Pb2YSbO6 (Fm-3m)
functional: r2SCAN shifted to the HSE06 gap + spin-orbit coupling
refractive index at long wavelengths: 2.35
electronic permittivity: 5.51
refractive index at 589 nm: 2.47
Abbe number: 14
onset of direct absorption at 1 per μm: 3.25 eV
theoretical onset above band gap: 0.01 eV

Cs2Mg2BiP (P4mm, #99)
functional: r2SCAN+rVV10 shifted to the HSE06 gap
refractive index at long wavelengths: 2.70
electronic permittivity: 7.29
refractive index at 589 nm: 3.10
birefringence at long wavelengths: 0.070
birefringence at 589 nm: 0.064
onset of direct absorption at 1 per μm: 1.65 eV

K2CdCl3F (Immm, #71)
functional: r2SCAN+rVV10 shifted to the HSE06 gap
refractive index at long wavelengths: 1.62
electronic permittivity: 2.63
refractive index at 589 nm: 1.64
birefringence at long wavelengths: 0.056
birefringence at 589 nm: 0.061
Abbe number: 45

KNd2NbO6 (C2/m)
functional: r2SCAN shifted to the HSE06 gap
refractive index at long wavelengths: 1.96
electronic permittivity: 3.85
refractive index at 589 nm: 2.00
birefringence at long wavelengths: 0.019
birefringence at 589 nm: 0.022
Abbe number: 38

CsAgInF6 (Imma, #74)
functional: r2SCAN shifted to the HSE06 gap
refractive index at long wavelengths: 1.61
electronic permittivity: 2.58
refractive index at 589 nm: 1.70
birefringence at long wavelengths: 0.281
birefringence at 589 nm: 0.466
onset of direct absorption at 1 per μm: 2.74 eV

Hf2ON2 (P1, #1)
functional: r2SCAN shifted to the HSE06 gap
refractive index at long wavelengths: 2.48
electronic permittivity: 6.17
refractive index at 589 nm: 2.58
birefringence at long wavelengths: 0.031
birefringence at 589 nm: 0.038
Abbe number: 20

C12H6O2Br4 (C2, #5)
functional: r2SCAN+rVV10 shifted to the HSE06 gap
refractive index at long wavelengths: 1.90
electronic permittivity: 3.62
refractive index at 589 nm: 1.97
birefringence at long wavelengths: 0.358
birefringence at 589 nm: 0.417
Abbe number: 18

BaBi2S4 (Cmcm, #63)
functional: r2SCAN shifted to the HSE06 gap + spin-orbit coupling
refractive index at long wavelengths: 3.40
electronic permittivity: 11.6
refractive index at 589 nm: 4.05
birefringence at long wavelengths: 0.279
birefringence at 589 nm: 0.293
onset of direct absorption at 1 per μm: 0.94 eV

CsPbErBr6 (P312)
functional: r2SCAN+rVV10 shifted to the HSE06 gap
refractive index at long wavelengths: 1.83
electronic permittivity: 3.34
refractive index at 589 nm: 1.88
birefringence at long wavelengths: 0.039
birefringence at 589 nm: 0.047
Abbe number: 22

RbSmS4 (P4/nbm, #125)
functional: r2SCAN+rVV10 shifted to the HSE06 gap
refractive index at long wavelengths: 2.32
electronic permittivity: 5.37
refractive index at 589 nm: 2.44
birefringence at long wavelengths: 0.308
birefringence at 589 nm: 0.363
onset of direct absorption at 1 per μm: 3.19 eV

KAgHfS3 (P2_1/m, #11)
functional: r2SCAN shifted to the HSE06 gap
refractive index at long wavelengths: 2.42
electronic permittivity: 5.87
refractive index at 589 nm: 2.62
birefringence at long wavelengths: 0.221
birefringence at 589 nm: 0.313
onset of direct absorption at 1 per μm: 2.55 eV

ordered Ba0.5Sr1.5Ge (Pmc2_1, #26)
functional: r2SCAN shifted to the HSE06 gap
refractive index at long wavelengths: 3.69
electronic permittivity: 13.6
refractive index at 589 nm: 4.12
birefringence at long wavelengths: 0.099
birefringence at 589 nm: 0.545
onset of direct absorption at 1 per μm: 0.57 eV

C18H28CoF6O6 (P-1)
functional: r2SCAN+rVV10 shifted to the HSE06 gap
refractive index at long wavelengths: 1.56
electronic permittivity: 2.44
refractive index at 589 nm: 1.58
birefringence at long wavelengths: 0.154
birefringence at 589 nm: 0.174
Abbe number: 39

TlSbSe2 (P21/m)
functional: r2SCAN+rVV10 shifted to the HSE06 gap
refractive index at long wavelengths: 3.96
electronic permittivity: 15.6
refractive index at 589 nm: 5.05
birefringence at long wavelengths: 0.781
birefringence at 589 nm: 1.431
onset of direct absorption at 1 per μm: 1.06 eV

LiCa2InO4 (P2/m)
functional: r2SCAN shifted to the HSE06 gap
refractive index at long wavelengths: 1.89
electronic permittivity: 3.55
refractive index at 589 nm: 1.92
birefringence at long wavelengths: 0.041
birefringence at 589 nm: 0.045
Abbe number: 36

Cs3ClF2 (P-3m1, #164)
functional: r2SCAN+rVV10 shifted to the HSE06 gap
refractive index at long wavelengths: 1.58
electronic permittivity: 2.49
refractive index at 589 nm: 1.59
birefringence at long wavelengths: 0.013
birefringence at 589 nm: 0.014
Abbe number: 59

LaNd3O6 (R-3, #148)
functional: r2SCAN shifted to the HSE06 gap
refractive index at long wavelengths: 1.95
electronic permittivity: 3.80
refractive index at 589 nm: 1.99
birefringence at long wavelengths: 0.011
birefringence at 589 nm: 0.012
Abbe number: 38

InCr3S5 (C2/m, #12)
functional: r2SCAN shifted to the HSE06 gap
refractive index at long wavelengths: 3.10
electronic permittivity: 9.62
refractive index at 589 nm: 3.78
birefringence at long wavelengths: 0.184
birefringence at 589 nm: 0.364
onset of direct absorption at 1 per μm: 1.96 eV

ordered Cd0.25Zn0.75Te (P-43m, #215)
functional: r2SCAN shifted to the HSE06 gap + spin-orbit coupling
refractive index at long wavelengths: 2.72
electronic permittivity: 7.41
refractive index at 589 nm: 3.04
onset of direct absorption at 1 per μm: 1.84 eV
theoretical onset above band gap: 0.07 eV
onset of direct absorption at 10 per μm: 3.03 eV

CsGaGeO4 (P6_3, #173)
functional: r2SCAN shifted to the HSE06 gap
refractive index at long wavelengths: 1.66
electronic permittivity: 2.77
refractive index at 589 nm: 1.68
birefringence at long wavelengths: 0.017
birefringence at 589 nm: 0.017
Abbe number: 49

C6H16I2N2Pd (C2/c, #15)
functional: r2SCAN+rVV10 shifted to the HSE06 gap
refractive index at long wavelengths: 1.89
electronic permittivity: 3.59
refractive index at 589 nm: 1.99
birefringence at long wavelengths: 0.250
birefringence at 589 nm: 0.361
onset of direct absorption at 1 per μm: 2.83 eV

Dy6IrO12 (R-3)
functional: r2SCAN shifted to the HSE06 gap
refractive index at long wavelengths: 2.23
electronic permittivity: 4.97
refractive index at 589 nm: 2.57
birefringence at long wavelengths: 0.041
birefringence at 589 nm: 0.088
onset of direct absorption at 1 per μm: 2.22 eV

Ag2O (Ibam, #72)
functional: r2SCAN shifted to the HSE06 gap
refractive index at long wavelengths: 2.75
electronic permittivity: 7.58
refractive index at 589 nm: 3.07
birefringence at long wavelengths: 0.139
birefringence at 589 nm: 0.557
onset of direct absorption at 1 per μm: 1.41 eV
lab value: Ag2O (Pn-3m): refractive index 2.7

NaHg2InS4 (I-42m, #121)
functional: r2SCAN+rVV10 shifted to the HSE06 gap
refractive index at long wavelengths: 2.44
electronic permittivity: 5.95
refractive index at 589 nm: 2.69
birefringence at long wavelengths: 0.059
birefringence at 589 nm: 0.127
onset of direct absorption at 1 per μm: 1.68 eV